DFT results

MgGa3 (Pm-3m) (on the lattice of LuGa3) was studied in DFT-PBEsol, where its mean distance to the nearest neighbour equals 2.930 Å and its mean distance from the Mg site to its 12 nearest neighbours equals 2.930 Å.
NaAuC2N2 (R-3) ((0001) in-plane biaxial strain of +1%, no out-of-plane cell relaxation) was studied in DFT (r2SCAN), where its mean distance to the nearest neighbour equals 1.527 Å, its shortest distance from C to its first shell of neighbours equals 1.169 Å and its longest distance from C to its first shell of neighbours equals 1.169 Å.
Within DFT-PBE, Au4In3Sn (Pmm2) (-3.6% uniaxial strain along [001], other dimensions held) is found to have a mean distance to the nearest neighbour of 2.766 Å, a shortest distance from Au to its first shell of neighbours of 2.756 Å and a longest distance from Au to its first shell of neighbours of 3.094 Å.
FeCoPt (I4mm) (on the lattice of FeCoNi) was studied in DFT-PBEsol, where its mean distance to the nearest neighbour equals 2.370 Å and its mean distance from the Pt site to its 12 nearest neighbours equals 2.523 Å.
TmAu2In (Fm-3m) (on the lattice of TmCu2In) was studied in DFT-PBEsol, where its mean distance to the nearest neighbour equals 2.826 Å and its mean distance from the Au site to its 8 nearest neighbours equals 2.826 Å.
gold monosulfide (P63mc) was studied in DFT-PBEsol (remark: doubtful), where its mean distance to the nearest neighbour equals 2.341 Å and its shortest distance from Au to another atom equals 2.341 Å.
Within DFT-PBEsol, Bi3InN4 (I4/mmm) (using the Y3InN4 cell parameters) is found to have a mean distance to the nearest neighbour of 2.338 Å and a mean distance from the Bi site to its 6 nearest neighbours of 2.429 Å.
Al2NP (R3m) (+3.38% [0001]/[1-100] shear strain) was studied in PBE+D3(BJ), where its mean distance to the nearest neighbour equals 2.022 Å, its shortest distance from N to its first shell of neighbours equals 1.899 Å and its longest distance from N to its first shell of neighbours equals 2.062 Å.
RbScCuN2 (P-4m2) (+3.6% shear strain between [100] and [001]) was studied in DFT-PBE, where its mean distance to the nearest neighbour equals 2.293 Å, its shortest distance from Sc to its first shell of neighbours equals 2.104 Å and its longest distance from Sc to its first shell of neighbours equals 2.106 Å.
Within DFT-PBEsol, Pt4Ni2Ge3 (Amm2) (+1% axial strain along [001] at fixed cross-section) is found to have a mean distance to the nearest neighbour of 2.455 Å and a shortest distance from Ge to its first shell of neighbours of 2.380 Å.
A sheet of C (+2.25% uniaxial strain in its plane, at right angles to a shortest lattice vector) was studied in DFT-PBEsol, where its mean distance to the nearest neighbour equals 1.426 Å, its height between the outermost atoms equals 0.000 Å, its shortest distance from C to its first shell of neighbours equals 1.426 Å, its longest distance from C to its first shell of neighbours equals 1.446 Å and its transverse strain in the plane equals -0.369 %.
zinc telluride ((001) in-plane biaxial strain of +1.6%, no out-of-plane cell relaxation) was studied in DFT-PBEsol, where its mean distance to the nearest neighbour equals 2.656 Å, its shortest distance from Zn to its first shell of neighbours equals 2.656 Å and its longest distance from Zn to its first shell of neighbours equals 2.656 Å.
Within DFT-PBEsol, Li2Co3BiO8 (R-3m) (using the Li2Co3TaO8 cell parameters) is found to have a mean distance to the nearest neighbour of 1.906 Å and a mean distance from the Bi site to its 6 nearest neighbours of 2.095 Å.
Within DFT-PBE, Si4C3Ge (Cm) (+2.4% [100]/[010] shear strain) is found to have a mean distance to the nearest neighbour of 1.969 Å, a shortest distance from Ge to its first shell of neighbours of 2.247 Å and a longest distance from Ge to its first shell of neighbours of 2.264 Å.
Within DFT-PBEsol, KYTiO4 (P4/nmm) (using the KLaTiO4 cell parameters) is found to have a mean distance to the nearest neighbour of 2.062 Å and a mean distance from the Y site to its 9 nearest neighbours of 2.522 Å.
Co2GeSi (P21) (+4.5% shear strain between [001] and [010]) was studied in DFT-PBEsol, where its mean distance to the nearest neighbour equals 2.313 Å, its shortest distance from Si to its first shell of neighbours equals 2.277 Å and its longest distance from Si to its first shell of neighbours equals 2.857 Å.
Within DFT-PBEsol, Rb2LiMnF6 (Fm-3m) (using the K2LiMnF6 cell parameters) is found to have a mean distance to the nearest neighbour of 2.121 Å and a mean distance from the Rb site to its 12 nearest neighbours of 2.818 Å.
MnNiTi2O6 (R3) (+1.12% [11-20]/[0001] shear strain) was studied in DFT-PBE, where its mean distance to the nearest neighbour equals 1.923 Å, its shortest distance from Ni to its first shell of neighbours equals 2.068 Å and its longest distance from Ni to its first shell of neighbours equals 2.136 Å.
Experiment gives NbN (P63/mmc) a = 2.968, c = 5.548 Å (hexagonal). delta′-niobium nitride (P63/mmc) was studied in DFT-PBE (remark: doubtful), where its mean distance to the nearest neighbour equals 2.209 Å and its lattice constant c equals 5.553 Å.
A free-standing 2D crystal of vanadium ditelluride (using the CrTe2 cell parameters) was studied in DFT-PBEsol, where its mean distance to the nearest neighbour equals 2.694 Å, its height between the outermost atoms equals 3.383 Å and its mean distance from the V site to its 6 nearest neighbours equals 2.694 Å.
ZrTl (P4/nmm) (on the lattice of ZrAg) was studied in DFT (r2SCAN), where its mean distance to the nearest neighbour equals 2.934 Å and its mean distance from the Tl site to its 14 nearest neighbours equals 3.178 Å.
InAlPAs (Pmm2) (+1% axial strain along [001] at fixed cross-section) was studied in DFT-PBEsol, where its mean distance to the nearest neighbour equals 2.459 Å, its shortest distance from As to its first shell of neighbours equals 2.469 Å and its longest distance from As to its first shell of neighbours equals 2.609 Å.
Within DFT-PBEsol, Hf4CN2 (I-4m2) ((100) in-plane biaxial strain of -2.4%, no out-of-plane cell relaxation) is found to have a mean distance to the nearest neighbour of 2.178 Å, a shortest distance from N to its first shell of neighbours of 2.140 Å and a longest distance from N to its first shell of neighbours of 2.258 Å.
A free-standing 2D crystal of GeSb2Se4 (biaxial in-plane strain ε = +2.4%) was studied in rev-vdW-DF2, where its mean distance to the nearest neighbour equals 2.805 Å, its height between the outermost atoms equals 10.27 Å, its shortest distance from Ge to its first shell of neighbours equals 2.667 Å and its longest distance from Ge to its first shell of neighbours equals 2.667 Å.